Computed values

r²SCAN+rVV10 gives the reaction Ge-O-H* + SiH3(NiPr2) → Ge-O-SiH3* + HNiPr2 (next cycle's ligand exchange; following O-H* + GeCl4 → O-GeCl3* + HCl and then O-GeCl3* + H2O → O-GeCl2(OH)* + HCl and then O-GeCl2(OH)* + H2O → O-GeCl(OH)2* + HCl and then O-GeCl(OH)2* + H2O → O-Ge(OH)3* + HCl; the grafted Ge is bonded to one O of the surface) on (101) surface of α-cristobalite SiO2 with 4.9 Q³ silanols per nm² (cell area 1.63 nm²) (remark: the saddle covers only a later part of the step) a TS bond length of the new H-N bond of 1.03 angstrom, a TS bond length of the new Si-O bond of 2.30 angstrom, a TS bond length of the new H-O bond of 1.02 angstrom, a transition-state O-H bond length, shorter of the two bonds broken of 1.59 angstrom, a transition-state O-H bond length, longer of the two bonds broken of 1.87 angstrom and a TS bond length of the scissile Si-N bond of 1.89 angstrom. r2SCAN predicts that an O atom (bonded to 4 Zn; 3.78 Å from the defect) at an O vacancy (charge 0; the missing O was bonded to 1 In and 3 Zn; nearest metals Zn at 1.6 Å, Zn at 2.1 Å, Zn at 2.3 Å, In at 2.6 Å and Zn at 3.3 Å) in amorphous InZnO_x (In/Zn = 1/5) (remark: not checked against measurements; a learned potential made the glass; with the core hole its sign may differ) has an O 1s BE shift (initial state only) vs. mean O BE of the defect-free film of 0.20 eV and an initial-state contribution to the O 1s binding energy shift, referenced to the same atom with no defect present of -0.04 eV. ωB97M-V//ωB97X-D3(BJ) predicts that the gas-phase dissociative electron attachment e⁻ + Y(NMe2)3 → Y(NMe2)2⁻ + NMe2 (remark: not checked against measurements) has a 0 K thermochemical threshold energy of 2.81 eV. r2SCAN gives cubic Rh [Fm-3m] (compressive loading in the [110] direction, uniaxial stress state) (remark: past the first instability in r2SCAN) a dilatation ΔV/V0 at an applied compressive strain of 19% of 0.1 %, a dilatation ΔV/V0 at an applied compressive strain of 20% of 0.9 % and a dilatation ΔV/V0 at an applied compressive strain of 22% of 1.8 %. r²SCAN ΔSCF on r²SCAN+rVV10 geometries gives a surface Ta atom (bonded to 10 Ta, and to O of the adsorbate; 0.1 Å above the adsorbate-free surface's top heavy atom; one of 4 alike) beside reacted O2 (split into 2 × O (on Ta)) on clean (110) surface of tantalum (0.81 nm⁻² coverage) (remark: other products may be lower) a Ta 4f7/2 binding energy (referenced to the Fermi level, calibrated to one measured line) of 22.32 eV, a Ta 4f7/2 binding energy shift relative to the substrate peak of 0.76 eV, a Ta 4f7/2 CLS in the initial-state approximation, relative to the substrate peak of 0.85 eV and a Ta 4f7/2 XPS shift due to final-state effects, measured from the substrate's own peak of -0.09 eV. r²SCAN-D4/SMD//B3LYP-D4 with 12 explicit outer waters gives the aqueous half-reaction [TiO2Cl(OH)]²⁻ + 2 H2O + H⁺ + e⁻ ⇌ [TiCl(OH)4(H2O)]²⁻ (remark: the method's mean absolute error on like measurements is 0.30 V) a standard half-cell reduction potential versus SHE of -0.73 V. transition-state theory with Eckart tunneling on r²SCAN-D4//ωB97X-D3(BJ) predicts that the gas-phase reaction Si(CH3)2(N(CH3)2)2 + SiCl(OSiH3)3 → SiCl(CH3)2(N(CH3)2) + Si(OSiH3)3(N(CH3)2) (second reactant: a molecular model of a chloride; surface modeled: silica) (remark: not checked against measurements; part of the path wasn't followed, so the barrier may be higher) has a log10 of the high-pressure-limit rate constant (cm³ molecule⁻¹ s⁻¹) at 100 °C of -31.7, a log10 of the high-pressure-limit rate constant (cm³ molecule⁻¹ s⁻¹) at 200 °C of -28.8, a log10 of the high-pressure-limit rate constant (cm³ molecule⁻¹ s⁻¹) at 300 °C of -26.8 and a log10 of the high-pressure-limit rate constant (cm³ molecule⁻¹ s⁻¹) at 400 °C of -25.4. r²SCAN+rVV10//rev-vdW-DF2 predicts that solid Mo(C5H5)(allyl)(CO)2 (ordered model of a disordered molecular solid, space group P21/c, 8 formula units in the primitive cell, assumed isostructural with the chromium analog) (remark: the same calculation in rev-vdW-DF2 missed its lab check on differences between like compounds; melting and decomposition are ignored) has a log10 of the 25 °C saturation vapor pressure in Pa of -1.0, a log10 of the 75 °C saturation vapor pressure in Pa of 1.4, a log10 of the 125 °C saturation vapor pressure in Pa of 3.1 and a temperature for a sublimation pressure of 1 Torr of 368 K. PBEsol ΔSCF on r²SCAN+rVV10 geometries predicts that an As atom (bonded to 3 C, and to Cu of the surface) of intact adsorbed AsMe3 on bare Cu(111) (coverage 1.14 per nm²) (remark: not checked against measurements) has a core-level As 3d5/2 binding-energy shift (relative to As bonded to 3 C in gaseous AsMe3, after adding the adsorbate-free surface's work function) of -0.41 eV. HSE06 predicts that a near-interface V_Si at SiO2/4H-SiC(1-100) (site coordinated to 4 C in the 4H-SiC layer, at a distance of 3.7 Å from interface 1) (remark: one site in one model; a metastable level; the defect moves or rebonds away from this site; this method missed its lab check) has an ε(+1/-1) − E_VBM, 4H-SiC of 2.03 eV. PBEsol on HSE06 geometries gives the complex formed by H at an interstitial site and a Hf-for-Al substitution in 2H-AlN (charge +1, spin 1/2, about Cs symmetry, nucleus: Al with 4 N at 1.88 to 1.90 Å, 4.06 Å from the atom with the most spin) (remark: this charge is never the stable one) a quadrupole coupling constant CQ(²⁷Al) of 3.15 MHz and a ∫(ρ↑ − ρ↓) dV over the atom's Voronoi cell of 0.010 electrons. optB88-vdW//rev-vdW-DF2 gives the reaction Si3H8* → SiH3SiH2* + SiH3* on Si-terminated CoSi2(111) precovered with 3.4 (EtCp) per nm² (supercell area of 1.49 nm²) (remark: the same calculation in rev-vdW-DF2 missed its lab check on clean surfaces' barriers; the layer has a lower arrangement that the search missed; only an estimate, as no saddle converged) a forward barrier Ea,fwd, referenced to the adsorbed reactant of 3.06 eV and an ETS relative to the gas-phase reactant of 2.43 eV. HISS predicts that an O vacancy with added F near the interface of amorphous Al2O3 on amorphous SiO2 (2.1 Å into the amorphous Al2O3 from interface 1) (remark: one site in one model; an unsure charge correction; a lower structure may be missing; not checked against measurements) has a detachment energy of fluorine as a free atom when the Fermi level lies at the valence band edge of amorphous Al2O3 of 2.17 eV and a fluorine binding energy (positive when bound, relative to the free atom) for a midgap Fermi level in amorphous Al2O3 of 5.42 eV. PBEsol predicts that a single W adatom on Si(100)-(2×1), with one H on each dimer atom (including any reaction with the surface) (remark: the same calculation in r2SCAN+rVV10 missed its lab check; an atom lies within the surface; it reacts with the surface, and a lower structure may well be missing) has an adsorption energy relative to the isolated gas-phase atom (positive = exothermic) of 6.10 eV. r²SCAN+rVV10 predicts that the etch step (*N)2(*NH)SiF + HF(g) + NH3(g) → (*N)(*NH)SiF2 + *NH + NH3(g) (HF breaking the Si-N back bond (to *N), with NH3 as the proton's relay) on a-Si3N4 surface at coverages of 4.3 nm⁻² for NH2 and 4.3 nm⁻² for NH (reacting Si: initial d(Si-F) = 1.61 Å, d(Si-N) = 1.70, 1.78, 1.82 Å, 1.78 Å bond broken, 1.16 nm² supercell) (remark: not checked against measurements; one patch of a glass that a learned potential made; one site of one small amorphous model; the surface is metastable, as it has a lower form) has a co-adsorption energy of the two reactant molecules (negative if bound) of -1.54 eV and a ΔEr for the most favorable site identified (isolated reactants → isolated products) of -2.25 eV. rev-vdW-DF2 predicts that the reaction CH2C(C)CH* → CH2CC* + CH* on Al-terminated RuAl(100) precovered with 1.9 tmm per nm² (1.07 nm² cell, tmm: trimethylenemethane) (remark: the barrier may be far too high, as the path may not begin at the reactant's lowest pose) has a rigid-slab imaginary frequency at the first-order saddle point, given as a positive number of 211 cm⁻¹. ωB97M-V/SMD//B3LYP-D4 predicts that water attack on cluster-modeled ZrO2 (Zr(OH)3-OZr(OH)3) with Zr-O bond rupture in aqueous solution (hydrolysis pathway, in pure water, 3 extra water molecules treated explicitly) (remark: this method missed its lab check; includes the metal's uptake of water; the metal may hold too few waters; forms with a further bridge, which can be much lower, were left out) has a relative electronic energy of the pre-reactive complex (separated reactants set to zero) of -139.7 kJ mol⁻¹, a classical barrier height for Zr–O bond rupture relative to separated reactants of -92.2 kJ mol⁻¹ and an electronic energy of the post-reactive complex measured from the reactants at infinite separation of -98.5 kJ mol⁻¹. HSE06 gives a Mo-for-Al substitution in alpha-Al2O3 (net spin moment: 3 μB for charge 0, 2 μB for charge -1) (remark: such values missed their lab check) a reorganisation energy λ for q = 0, starting at the q = -1 equilibrium geometry of 1.24 eV, a dimensionless Huang–Rhys coupling constant S for the defect relaxing in charge state 0 from its charge -1 geometry of 16, an effective phonon energy at charge 0, 0/-1 configuration coordinate of 66 meV, a reorganisation energy λ for q = -1, starting at the q = 0 equilibrium geometry of 1.09 eV, a dimensionless Huang–Rhys coupling constant S for the defect relaxing in charge state -1 from its charge 0 geometry of 15 and an effective phonon energy at charge -1, 0/-1 configuration coordinate of 63 meV. r²SCAN+rVV10 predicts that one Cl atom on free-standing monolayer h-BN with a single B vacancy whose 3 rim atoms are replaced by O (at the transition state for passing through) (remark: bonds of the sheet break open; within the noise) has a harmonic vib. freq. of the guest (3rd highest, fixed host) of 38 cm⁻¹. RPBE gives Si diffusion along the coincidence interface of Rh(111) with N-terminated WC-type TaN(0001) (matched at 16:13 surface cells, rotated by 13.9°, TaN strained by 1.5% and 1.5%) (remark: the same calculation in r2SCAN missed its lab check; an idealized interface) a diffusion barrier of the Si_RhV_Rh pair along [-101] of 1.69 eV and a diffusion barrier of the Si_RhV_Rh pair along [1-21] of 1.69 eV. LAK with a full core hole on r²SCAN geometries predicts that an O atom (neighbours Ga at 1.85 Å (which has 4 O), Zn at 2.10 Å (4 O), In at 2.22 Å (5 O), In at 2.25 Å (5 O)) in low-density amorphous InGaZnO4 (5.24 g/cm³) (no defects, quench #7, broadening = 1 eV, energy calibrated to expt. ZnO peak) (remark: such values missed their lab check; a learned potential made the glass) has an O K-edge absorption threshold (taken at a cross-section of 0.25 Mb) of 532.02 eV, a centroid energy of the O K-edge absorption spectrum between 528 and 548 eV of 538.46 eV, an energy of the 1st of 4 peaks in the oxygen K-edge X-ray absorption spectrum of 533.7 eV, an E_peak (O K-edge XAS, 2nd of 4 peaks) of 537.1 eV, an O K-edge absorption peak energy (3rd of 4 peaks) of 539.2 eV and an energy of the 4th of 4 peaks in the oxygen K-edge X-ray absorption spectrum of 541.5 eV. r2SCAN gives a free-standing (10-10) nanofilm (thickness 1.24 nm) of trigonal Ta2N [P-3m1] (14 atomic planes, both surfaces truncated at the Ta plane 0.89 Å above the next Ta plane) (remark: this method missed its lab check on elements' work functions; magnetic here, unlike the bulk, perhaps spuriously) a work function Φ of 4.23 eV. r²SCAN+rVV10//rev-vdW-DF2 gives the reaction BH2N(C(CH3)(NCH3))(CH3)* → Me-amd* + BH2* on Co(0001) (Me-amd: N,N'-dimethylacetamidinate) (remark: the same calculation in rev-vdW-DF2 missed its lab check) an ETS relative to the gas-phase reactant of -1.71 eV. r2SCAN gives S substituting for Al at the Σ5 (310)[001] symmetric tilt grain boundary in θ-CuAl2 (GB solute coverage = 1.1 atoms nm⁻²) (remark: not checked against measurements; may include another fault beside the boundary) a segregation energy relative to the equivalent site in bulk CuAl2 (negative if bound), most stable site of -1.02 eV. r²SCAN+rVV10 gives one Xe atom in amorphous SiBCN with 8% H (modelled as Si28B24N54C8H10) (at one cell's bottleneck, in a ring of 8 Si, 3 B and 11 N atoms, centred 1.71 Å from the nearest atom of the undisturbed glass, closest contact Xe to H 2.51 Å) (remark: not checked against measurements; the glass is a bond-switching model; counted from a lower form of the glass) a percolation barrier for diffusion through the glass, measured from the deepest site of 3.51 eV. r2SCAN gives a Zn atom (bonded to 3 O and 1 H; to 4 O without the defect; 1.84 Å from the defect) at an O vacancy with one H 3.0 Å away (charge -1; as H on metal; the missing O was bonded to 1 Ga and 2 Zn; the metals nearest to the vacant site are Ga at 1.6 Å, Zn at 1.7 Å, Zn at 2.0 Å, Zn at 3.0 Å and Zn at 3.2 Å) in amorphous In-Ga-Zn-O (In:Ga:Zn = 5:1:3) (remark: not checked against measurements; a learned potential made the glass; it may ionize in a larger cell; metals trap two of the electrons, and in HSE06 such forms are almost never as stable as charge +1; without the cell's charged background, about 0.2 eV higher per unit of positive charge; with the core hole its sign may differ) a Zn 1s BE shift (initial state only) vs. mean Zn BE of the defect-free film of 0.53 eV and an initial-state contribution to the Zn 1s binding energy shift, referenced to the same atom with no defect present of 0.68 eV. r2SCAN gives a Zn atom (with a share of the trapped electrons; neighbours O at 1.96 and 2.02 Å; H at 1.84 Å; nearest metal Ga at 2.46 Å; 1.58 Å from the defect) at an O vacancy holding one H (charge -1; as H on metal; the missing O was bonded to 1 In, 2 Ga and 1 Zn; nearest metals Zn at 1.6 Å, Ga at 2.0 Å, Ga at 2.1 Å, In at 2.5 Å and Ga at 2.9 Å) in amorphous In-Ga-Zn oxide (In:Ga:Zn = 2:3:1) (remark: such values missed their lab check; a learned potential made the glass; it may ionize in a larger cell; metals trap two of the electrons, and in HSE06 such forms are almost never as stable as charge +1) a ⁶⁷Zn NQCC (C_Q) of 20.6 MHz and an asymmetry parameter of the nuclear quadrupole interaction of 0.71. TASK on r²SCAN geometries gives Se-doped GaAlAs2 (P-4m2, 1.56% of As sites substituted, 3.4×10²⁰ cm⁻³) (ordered alloy, periodically repeated neutral dopants, lattice constants fixed at the undoped r2SCAN values, no SOC) (remark: not checked against measurements) a relative band velocity at EF (doped/undoped, with the dopant-array band-folding correction) of 0.99, a retained spectral weight (unfolded band, Fermi surface) of 89 %, a Se character of the band at the Fermi surface of 2.7 % and a band weight on replaced host atom (undoped, at FS) of 0.6 %. r²SCAN-D4/SMD//B3LYP-D4 gives the aqueous cleavage of the Si-O bond of Si-OH at a bridgehead of the cage Si(OSiH2O)3SiH (a cluster model of SiO2) by water (associative route in pure H₂O, 3 explicit waters in addition to the reactants) (remark: this method missed its lab check; the change with temperature is unreliable) a log10 of the per-bond transition state theory rate in s⁻¹ at 80 °C in pure H2O of 0.2 and a log10 of the per-bond transition state theory rate in s⁻¹ at 160 °C in pure H2O of 0.6. RPBE gives Ag at the symmetric [1-210] tilt grain boundary with (20-21) boundary plane in hcp Ru (solute coverage of one atom per 0.72 nm²) (remark: only its sign in r2SCAN was checked against measurements) a change in ideal work of separation per segregant atom, Rice-Wang thermodynamic model, segregant at its most favourable site on either fracture surface (negative if embrittling) of -1.34 eV. r²SCAN+rVV10 gives B2H6 adsorbed on fluorinated rutile TiO2(110) with 5.2 terminal and 5.2 bridging F per nm² (coverage 0.87 per nm², reacted: split into B2H5F (with F from the surface, unbound) and HF (with F from the surface, unbound), 1 B-H bond opened) (remark: not checked against measurements; electrons probably enter the slab's conduction band, so it's sensitive to the cell and method; depends on the slab's thickness; the surface is metastable, as it has a lower form; other products may be lower) a reaction energy for chemisorption from the gas, with reaction at the surface (negative = exothermic) of -1.05 eV. binary-encounter-Bethe (BEB) theory on G0W0 levels//ωB97X-D3(BJ) gives gaseous Ni(CO)2(OH2) (name: aquadicarbonylnickel) (remark: not checked against measurements) a Maxwellian-averaged ionization rate coefficient at an electron temperature of 2 eV of 7.8e-16 m³/s, a Maxwellian-averaged ionization rate coefficient at an electron temperature of 3 eV of 4e-15 m³/s, a Maxwellian-averaged ionization rate coefficient at an electron temperature of 5 eV of 1.9e-14 m³/s and a Maxwellian-averaged ionization rate coefficient at an electron temperature of 10 eV of 8.9e-14 m³/s.